Calculated properties

- LiMoAsO4F2 (P21212, No. 18): r²SCAN, static, by perturbation theory static Kurtz–Perry effective NLO coefficient d_KP 5.80 pm/V, max. static d_eff (all polarizations parallel) 7.92 pm/V
- MgTiSb2F12 (P3, No. 143): r²SCAN, static, by perturbation theory static Kurtz–Perry effective NLO coefficient d_KP 1.25 pm/V, max. static d_eff (all polarizations parallel) 1.74 pm/V
- BaHg2Te3 (P-62m, No. 189): r²SCAN, static, by perturbation theory static Kurtz–Perry effective NLO coefficient d_KP 80.85 pm/V, max. static d_eff (all polarizations parallel) 117.16 pm/V
- NaZnAsS4 (I-4, No. 82): r²SCAN, static, by perturbation theory static Kurtz–Perry effective NLO coefficient d_KP 16.05 pm/V, max. static d_eff (all polarizations parallel) 21.93 pm/V
- LiNbO2 (R3m, No. 160): r²SCAN, static, by perturbation theory static Kurtz–Perry effective NLO coefficient d_KP 45.91 pm/V, max. static d_eff (all polarizations parallel) 66.51 pm/V